First-principles data

formula  case  method  remark  result
amorphous In-Ga-Zn oxide (In:Ga:Zn = 10:1:1)  In atom (bonded to 5 O at 2.10 to 2.19 Å), defect-free, quenched sample 3  HSE06 on r2SCAN geometries  such values missed their lab check, which had only other elements; a learned potential made the glass  ¹¹⁵In nuclear quadrupole coupling constant (C_Q) 92 MHz
non-crystalline In–Ga–Zn oxide with [In]:[Ga]:[Zn] = 2:3:1  In atom (bonded to 6 O; to 5 O without the defect; 3.58 Å from the defect) at an O vacancy holding two H (charge 0; as two H on metals; the missing O was bonded to 2 In, 1 Ga and 1 Zn; nearest metals In at 1.8 Å, Ga at 2.1 Å, Zn at 2.4 Å, In at 2.4 Å and In at 3.4 Å)  HSE06 on r2SCAN geometries  such values missed their lab check, which had only other elements; a learned potential made the glass  ¹¹⁵In nuclear quadrupole coupling constant (C_Q) 315 MHz
non-crystalline In–Ga–Zn oxide with [In]:[Ga]:[Zn] = 3:1:1  In atom (neighbours O at 2.05, 2.12, 2.13, 2.15 and 2.35 Å; nearest metal In at 3.10 Å; 2.44 Å from the defect) at interstitial H (charge +1; as a hydroxyl; nearest metals In at 2.4 Å, In at 2.8 Å, Zn at 2.8 Å, In at 2.8 Å and In at 2.9 Å)  DFT (r2SCAN)  such values missed their lab check, which had only other elements; a learned potential made the glass  ¹¹⁵In nuclear quadrupole coupling constant (C_Q) -187 MHz; electric field gradient asymmetry parameter 0.37
indium zinc oxide (amorphous, 1 In per 1 Zn)  In atom (bonded to 5 O at 2.01 to 2.36 Å), pristine, quenched model 4  r2SCAN with semicore states  such values missed their lab check, which had only other elements; a learned potential made the glass  ¹¹⁵In nuclear quadrupole coupling constant (C_Q) -434 MHz
a-InGaZnO4 (low density, 5.24 g/cc)  In atom (bonded to 6 O at 2.11 to 2.28 Å), pristine, quenched model 8  r2SCAN with semicore states  such values missed their lab check, which had only other elements; a learned potential made the glass  ¹¹⁵In nuclear quadrupole coupling constant (C_Q) -152 MHz
indium gallium oxide (amorphous, 2 In per 1 Ga)  In atom (bonded to 6 O at 2.11 to 2.49 Å), pristine, quenched model 1  DFT (r2SCAN)  such values missed their lab check, which had only other elements; a learned potential made the glass; the sign means little, as η is near 1  ¹¹⁵In nuclear quadrupole coupling constant (C_Q) -192 MHz; electric field gradient asymmetry parameter 0.92
non-crystalline In–Ga–Zn oxide with [In]:[Ga]:[Zn] = 4:2:3  In atom (bonded to 4 O at 2.03 to 2.07 Å), pristine, quenched model 6  DFT (r2SCAN)  such values missed their lab check, which had only other elements; a learned potential made the glass  ¹¹⁵In nuclear quadrupole coupling constant (C_Q) 51 MHz; electric field gradient asymmetry parameter 0.34
non-crystalline In–Ga–Zn oxide with [In]:[Ga]:[Zn] = 2:1:2  In atom (bonded to 5 O and 1 H; to 6 O without the defect; 2.22 Å from the defect) at an O vacancy holding one H (charge -1; as H on metal; the missing O was bonded to 1 In, 1 Ga and 1 Zn; nearest metals Ga at 1.9 Å, Zn at 1.9 Å, In at 2.2 Å, In at 3.5 Å and Ga at 3.5 Å)  DFT (r2SCAN)  such values missed their lab check, which had only other elements; a learned potential made the glass; it may ionize in a larger cell; metals trap two of the electrons, and in HSE06 such forms are almost never as stable as charge +1  ¹¹⁵In nuclear quadrupole coupling constant (C_Q) -253 MHz; electric field gradient asymmetry parameter 0.85
amorphous In-Zn oxide (In:Zn = 1:3)  In atom (bonded to 5 O; 2.66 Å from the defect) at interstitial H (charge -1; as a hydroxyl; nearest metals In at 2.3 Å, Zn at 2.4 Å, Zn at 2.6 Å, In at 2.7 Å and Zn at 2.7 Å)  DFT (r2SCAN)  such values missed their lab check, which had only other elements; a learned potential made the glass; it may ionize in a larger cell; metals trap two of the electrons, and in HSE06 such forms are almost never as stable as charge +1  ¹¹⁵In nuclear quadrupole coupling constant (C_Q) 264 MHz; electric field gradient asymmetry parameter 0.54
amorphous In2O3  In atom (bonded to 5 O; to 4 O without the defect; 3.08 Å from the defect) at an O vacancy holding one H (charge +1; as H on metal; the missing O was bonded to 3 In; nearest metals In at 1.6 Å, In at 2.2 Å, In at 2.4 Å, In at 3.1 Å and In at 3.8 Å)  DFT (r2SCAN)  such values missed their lab check, which had only other elements; a learned potential made the glass; includes a lasting rearrangement of the glass  ¹¹⁵In nuclear quadrupole coupling constant (C_Q) 159 MHz; electric field gradient asymmetry parameter 0.71
non-crystalline In–Ga–Zn oxide with [In]:[Ga]:[Zn] = 5:1:6  In atom (bonded to 5 O; to 6 O without the defect; 2.26 Å from the defect) at an O vacancy (charge +2; the missing O was bonded to 1 In and 3 Zn; nearest metals Zn at 2.0 Å, In at 2.3 Å, Zn at 2.4 Å, Zn at 2.5 Å and In at 3.6 Å)  LAK on r2SCAN geometries  such values missed their lab check, which had only other elements; a learned potential made the glass  ¹¹⁵In nuclear quadrupole coupling constant (C_Q) 218 MHz
indium zinc oxide (amorphous, 1 In per 5 Zn)  In atom (bonded to 6 O; 3.96 Å from the defect) at interstitial H (charge -1; as a hydroxyl; nearest metals Zn at 2.3 Å, Zn at 2.3 Å, In at 2.5 Å, Zn at 2.6 Å and Zn at 2.6 Å)  DFT (r2SCAN)  such values missed their lab check, which had only other elements; a learned potential made the glass; it may ionize in a larger cell; metals trap two of the electrons, and in HSE06 such forms are almost never as stable as charge +1; includes a lasting rearrangement of the glass  ¹¹⁵In nuclear quadrupole coupling constant (C_Q) 203 MHz; electric field gradient asymmetry parameter 0.77
non-crystalline In–Ga–Zn oxide with [In]:[Ga]:[Zn] = 1:1:4  In atom (with a share of the trapped electrons; neighbours O at 2.14, 2.17, 2.22 and 2.24 Å; nearest metal In at 2.90 Å; 4.18 Å from the defect) at interstitial H (charge -1; as a hydroxyl; nearest metals Zn at 2.2 Å, Zn at 2.7 Å, In at 2.7 Å, Zn at 2.7 Å and Zn at 2.8 Å)  DFT (r2SCAN)  such values missed their lab check, which had only other elements; a learned potential made the glass; it may ionize in a larger cell; metals trap two of the electrons, and in HSE06 such forms are almost never as stable as charge +1  ¹¹⁵In nuclear quadrupole coupling constant (C_Q) 196 MHz; electric field gradient asymmetry parameter 0.41
non-crystalline In–Ga–Zn oxide with [In]:[Ga]:[Zn] = 5:1:3  In atom (bonded to 4 O and 1 H; to 5 O without the defect; 2.03 Å from the defect) at interstitial H (charge -1; as H on metal; nearest metals In at 2.0 Å, In at 2.0 Å, Zn at 2.4 Å, Zn at 2.8 Å and In at 3.6 Å)  LAK on r2SCAN geometries  such values missed their lab check, which had only other elements; a learned potential made the glass; usually not the lowest form at this charge  ¹¹⁵In nuclear quadrupole coupling constant (C_Q) -159 MHz
amorphous In-Ga-Zn oxide (In:Ga:Zn = 4:1:1)  In atom (bonded to 5 O at 2.06 to 2.29 Å), defect-free, quenched sample 2  DFT (r2SCAN)  such values missed their lab check, which had only other elements; a learned potential made the glass; the sign means little, as η is near 1  ¹¹⁵In nuclear quadrupole coupling constant (C_Q) -130 MHz; electric field gradient asymmetry parameter 0.93
amorphous In-Ga-Zn oxide (In:Ga:Zn = 3:1:2)  In atom (bonded to 5 O; 3.68 Å from the defect) at an O vacancy (charge +2; the missing O was bonded to 1 In and 2 Zn; nearest metals Zn at 2.2 Å, In at 2.6 Å, Zn at 2.9 Å, Zn at 3.2 Å and In at 3.2 Å)  HSE06 on r2SCAN geometries  such values missed their lab check, which had only other elements; a learned potential made the glass  ¹¹⁵In nuclear quadrupole coupling constant (C_Q) 352 MHz
indium zinc oxide (amorphous, 5 In per 1 Zn)  In atom (bonded to 6 O at 2.03 to 2.47 Å), pristine, quenched model 1  HSE06 on r2SCAN geometries  such values missed their lab check, which had only other elements; a learned potential made the glass  ¹¹⁵In nuclear quadrupole coupling constant (C_Q) -302 MHz
non-crystalline In–Ga–Zn oxide with [In]:[Ga]:[Zn] = 2:1:1  In atom (bonded to 4 O and 1 H; to 5 O without the defect; 1.93 Å from the defect) at interstitial H (charge -1; as H on metal; nearest metals In at 1.9 Å, In at 1.9 Å, In at 2.9 Å, Zn at 3.3 Å and Ga at 3.4 Å)  DFT (r2SCAN)  such values missed their lab check, which had only other elements; a learned potential made the glass; usually not the lowest form at this charge  ¹¹⁵In nuclear quadrupole coupling constant (C_Q) 224 MHz; electric field gradient asymmetry parameter 0.26
non-crystalline In–Ga–Zn oxide with [In]:[Ga]:[Zn] = 1:3:6  In atom (bonded to 5 O at 2.11 to 2.24 Å), pristine, quenched model 3  DFT (r2SCAN)  such values missed their lab check, which had only other elements; a learned potential made the glass; the sign means little, as η is near 1  ¹¹⁵In nuclear quadrupole coupling constant (C_Q) -164 MHz; electric field gradient asymmetry parameter 0.90
indium gallium oxide (amorphous, 3 In per 1 Ga)  In atom (bonded to 7 O at 2.03 to 2.64 Å), pristine, quenched model 2  HSE06 on r2SCAN geometries  such values missed their lab check, which had only other elements; a learned potential made the glass  ¹¹⁵In nuclear quadrupole coupling constant (C_Q) -314 MHz
indium gallium oxide (amorphous, 1 In per 1 Ga)  In atom (bonded to 6 O at 2.09 to 2.43 Å), pristine, quenched model 4  r2SCAN with semicore states  such values missed their lab check, which had only other elements; a learned potential made the glass  ¹¹⁵In nuclear quadrupole coupling constant (C_Q) -175 MHz